First-principles data

Calculations on trigonal HfWS$_{2}$Te$_{2}$ (P3m1) with HSE06 yield a calculated energy gap of 0.00 eV. Calculations on orthorhombic lutetium cobalt silicide (Lu$_{2}$Co$_{3}$Si$_{5}$) (Ibam) with revPBE yield an E$_{form}$ of -0.70 eV/atom. Calculations on Nb2C (Pbcn) (on the lattice of Mo2C) with PBE yield a mean nearest-neighbour (NN) spacing of 2.103 Å and a ⟨d$_{NN}$⟩ (Nb site, 3-fold coordination) of 2.120 Å. Calculations on cubic titanium cobalt silicide (Ti$_{2}$CoSi) (F$\bar{4}$3m) (biaxially strained by -2% in the (001) plane) with PBE yield a net magnetic moment μ of 0.75 μB/atom. With PBE+U, we obtain for ScNiF5 (Cmcm) a largest atomic spin magnetic moment of 1.860 μ_B. Calculations on orthorhombic Si$_{3}$GeSn$_{2}$ (Imm2) (+1.5% axial strain in the [010] direction) with PBE yield a calculated energy gap of 0.00 eV. Calculations on monoclinic NiPt$_{3}$Ge$_{2}$Si$_{2}$ (Pm) (-1.2% axial strain in the [001] direction) with PBEsol yield an average DOS within approximately ±0.4 eV of the Fermi level of 0.281 states/eV per atom, a ΔE vs. the undeformed cell of 0.981 meV atom⁻¹ and a σ (uniaxial, tension positive) of -1.849 GPa. Calculations on Ca2AlNbO6 (P4/mmm) with PBE yield a density ρ of 4.164 g/cc, a mean nearest-neighbour (NN) spacing of 2.053 Å, a unit cell dimension a of 3.901 Å, a c of 7.756 Å and a ⟨d$_{NN}$⟩ (Ca site, 12-fold coordination) of 2.766 Å.